Computed values

Task: estimate the HSE06-D3(BJ) on r2SCAN+rVV10 geometries result for a 5-layer stack of MoS2 in AbA BcB AbA BcB AbA stacking (sites lettered from the bottom, anions in capitals) (remark: not checked against measurements).
Answer: dipole potential step (upper vacuum relative to lower vacuum) 0.0 mV and out-of-plane 2D polarization (positive upward) 0.000 pC/m

Q: What does rev-vdW-DF2 give for an antiparallel bilayer of WS2 on MoS2 midway between AbA BaB and AbA CbC stacking (sites lettered from the bottom, anions in capitals, strained to a common lattice) (remark: not checked against measurements)?
A: The dipole potential step (upper vacuum relative to lower vacuum) is 30.8 mV.